r2SCAN+rVV10 run on cubic zinc-blende ZnO with 25% of the cations substituted by Li and 25% by Al, zero external stress, random alloy modelled by one Zn24Li12Al12O48 SQS finished: ECN of Zn = 3.7, mean bond length around Zn = 1.951 Å, ECN of Al = 3.9, mean bond length around Al = 1.777 Å, ECN of Li = 3.7, mean bond length around Li = 1.925 Å
r2SCAN+rVV10 run on rock salt ZnO with Si on 4.17% of the cation sites and compensating vacancies on 4.17% of the cation sites, stress-free, one quasi-random Zn44Si2O48 cell finished: ECN of Zn = 5.8, mean bond length around Zn = 2.115 Å, ECN of Si = 6.0, mean bond length around Si = 1.819 Å, ECN of O = 5.4, mean bond length around O = 2.088 Å
r2SCAN+rVV10 run on sphalerite-type Zn0.67Mg0.33O with Si occupying 2.08% of the cation sublattice and compensating vacancies occupying 2.08% of it, zero external stress, random alloy modelled by one Zn30Mg16SiO48 SQS finished: ECN of Zn = 3.9, mean bond length around Zn = 1.967 Å, ECN of Mg = 4.0, mean bond length around Mg = 1.956 Å, ECN of Si = 4.0, mean bond length around Si = 1.652 Å